Simulation summary

With r²SCAN, we obtain for BiMgO2Cl (Cmcm) a crystal density of 5.73 g/cm^3, a decomposition energy ΔE$_d$ (compound minus competing phases) of 121 meV/atom and a cohesive energy per atom of 4.11 eV/atom.
Calculations on orthorhombic Rb$_2$SiSb$_2$ (Ibam) with r2SCAN+rVV10 yield a mean atomic volume of 38.4 A^3/atom.
With r2SCAN+rVV10, we obtain for orthorhombic K$_2$ZrP$_2$ (Ibam) a mean atomic volume of 31.6 A^3/atom.
With r2SCAN+rVV10, we obtain for trigonal Rb$_2$KH$_2$(BH$_4$) (P3m1) a crystal density of 2.09 g/cm^3, a decomposition energy ΔE$_d$ (compound minus competing phases) of 26 meV/atom and a cohesive energy per atom of 2.66 eV/atom.
With r2SCAN, from the Fermi surface, we obtain for Cs2Rh2AuBi2 (I4/mmm) an average plasma frequency of 2.43 eV.
With HSE06, we obtain for cubic K$_4$TaSe$_4$F (P$\bar{4}$3m) a computed band gap of 3.37 eV.
Calculations on Li4Zn7Sn3P10 (C2) with r2SCAN+rVV10 yield a formation enthalpy of -0.43 eV/atom.
Calculations on tetragonal TbFeN$_2$ (P4/mmm) with r²SCAN (remark: 4f levels left out) yield a computed band gap of 0.00 eV.
Calculations on triclinic ZnP$_2$S$_3$ (P$\bar{1}$) with r2SCAN+rVV10 with independent particles and HSE06's gap, where absorption reaches 1 per μm (remark: by direct transitions alone, 0.05 eV above the indirect gap) yield an E(α = 1 μm⁻¹) of 1.59 eV.
Calculations on tetragonal NaLiTe (P4/nmm) (start: r²SCAN) with GW (G₀W₀@r2SCAN) yield a computed band gap of 4.16 eV.
Calculations on tetragonal KSeS (I$\bar{4}$2d) with r2SCAN+rVV10 yield a crystal density of 2.84 g/cm^3, a decomposition energy ΔE$_d$ (compound minus competing phases) of 16 meV/atom and a cohesive energy per atom of 3.03 eV/atom.
Calculations on CsRb2I6Br (C2/m) with HSE06 yield a computed band gap of 2.43 eV.